(112̄0) γ-MoC surface, 7.3 Å thin film by PBE => workfunction 4.25 eV [experiment: MoC (phase not stated): work function 3.8 eV]